Simulation summary

r2SCAN meta-GGA run on low-density a-InGaZnO4 (ρ = 5.53 g/cm³), Zn atom (bonded to 4 O; 4.00 Å from the defect) at an O vacancy holding one H (charge +1; as H on metal; the missing O was bonded to 1 In, 1 Ga and 1 Zn; nearest metals Ga at 1.7 Å, Zn at 2.0 Å, In at 2.3 Å, Ga at 2.8 Å and Ga at 3.3 Å) (remark: not checked against measurements; a learned potential made the glass; includes a lasting rearrangement of the glass; without the cell's charged background, about 0.2 eV higher per unit of positive charge; with the core hole its sign may differ) finished: initial-state ΔBE(Zn 1s) vs. the Zn mean in the defect-free film = 0.42 eV, initial-state Zn 1s core-level shift (CLS) from the same atom's binding energy in the pristine structure = 0.17 eV